Computed values

With DFT-PBEsol, we obtain for tetragonal magnesium molybdate (#88) a ΔE_f of -2.3 eV per atom. Measurements on MgMoO4 (C2/m) find a formation enthalpy of -329.9 kcal/mol, or -2.384 eV/atom (298 K).

Calculations on monoclinic GaAlS₂ (#8) with r2SCAN+D3(BJ) yield a volume per atom of 22 Å^3/atom.

Calculations on hexagonal ditungsten nitride (#194) (under biaxial strain of +1.6% in the (0001) plane) with DFT-r2SCAN (remark: without LO-TO splitting) yield a highest phonon wavenumber at q = 0 (without LO–TO splitting) of 556 cm⁻¹.

Calculations on trigonal Hg₃Mg₃S₄Se₂ (#156) with PET-OMAD-S+D3(BJ) (machine-learned potential) (remark: without LO-TO splitting) yield a highest phonon wavenumber at q = 0 (without LO–TO splitting) of 374 cm⁻¹.

With DFT-HSE06, we obtain for monoclinic GaAl₂B₂P₅ (#8) (uniaxial [010] strain of +1.5%) (remark: without LO-TO splitting) a highest phonon wavenumber at q = 0 (without LO–TO splitting) of 709 cm⁻¹.

Calculations on Na3Sr3AsSb2 (P-62m) (at 3 GPa) with DFT-HSE06 yield a calculated E_g^dir of 1.745 eV.

Calculations on Ta8Al (I4/mmm) (-0.5% biaxial strain in the (001) plane) with PET-OMAD-S (machine-learned potential) (remark: without LO-TO splitting) yield a highest phonon wavenumber at q = 0 (without LO–TO splitting) of 314 cm⁻¹.

With DFT-r2SCAN, we obtain for hexagonal NbHfAsP (#186) (at the lattice parameters of HfZrAsP) an average DOS within approximately ±0.2 eV of the Fermi level of 0.458 states/eV per atom.

Calculations on rhombohedral InScN₂ (#166) (pressurized to 5 GPa) with DSH yield a calculated E_g^dir of 3.833 eV.

With DFT-r2SCAN, we obtain for trigonal Ga₂Au₂ScCa (#164) a lowest q = 0 optical phonon frequency ν_opt (minus sign if imaginary) of 65.73 cm⁻¹.

With DFT-PBEsol, we obtain for tetragonal RuMo₂Ti (#139) a B_0 of 250 GPa.

Calculations on monoclinic LaSr₂NaSe₄ (#10) with DFT-HSE06 yield a calculated E_g of 2.3 eV.

With WC, we obtain for monoclinic Rh₄Cd₃MgGe₂ (#8) (remark: doubtful: it includes the strain energy of another functional's geometry) a ΔE_f of -0.3 eV per atom.

Calculations on tetragonal yttrium niobate (#141) (under +1.5% shear between [100] and [001]) with DFT-PBEsol yield a static dielectric constant of 13.

Calculations on orthorhombic Sn₅Si₃ (#38) with DFT (LDA) yield a volume per atom of 27 Å^3/atom.

With DFT-PBEsol, we obtain for rhombohedral ScCdAsS (#160) a conduction-band effective mass of 0.23 m_0.

Calculations on tetragonal Pd₃Pt₄Si (#139) with SevenNet-0 (machine-learned potential) yield a volume per atom of 15 Å^3/atom.

With DFT-r2SCAN, we obtain for Mg2PtRhCu4 (I4/mmm) a volume per atom of 13 Å^3/atom.

Calculations on monoclinic Y₂TeSeF₂ (#12) (under biaxial strain of +0.5% in the (010) plane) with DFT-r2SCAN yield a lattice parameter a of 19.05 Å, a lattice constant b of 4.085 Å, a cell length c of 7.142 Å, a mass per unit volume of 5.094 g/cm^3, a ⟨d_NN⟩ of 2.638 Å and a shortest center-to-vertex distance in the Y coordination polyhedron of 2.359 Å.

With DFT-HSE06, we obtain for rhombohedral BiSrBaBr (#166) a calculated E_g^dir of 2.273 eV.

With DFT-HSE06, we obtain for rhombohedral CdCu₂Sr (#166) an average DOS within approximately ±0.2 eV of the Fermi level of 0.385 states/eV per atom and an average band velocity magnitude at E_F of 8.759 10⁵ m/s.

With GFN1-xTB (tight binding), we obtain for monoclinic Sn₂Si₃Ge₃ (#8) a polycrystalline longitudinal sound velocity of 4.886 km/s, an isotropic aggregate V_S of 2.528 km/s and an elastic Debye temperature θ_D of 287.8 K.

Calculations on AgPt2Ga (I4/mmm) with DFT-PBEsol (remark: doubtful: the cell is unstable against strain in DFT) yield a C11 of 204.4 GPa, a C12 of 224.2 GPa, a C13 of 179.8 GPa, a C33 of 247.5 GPa and a C44 of 60.17 GPa.

With DFT-PBEsol, we obtain for orthorhombic NiReB₂ (#38) a lowest q = 0 optical phonon frequency ν_opt (minus sign if imaginary) of 134.1 cm⁻¹.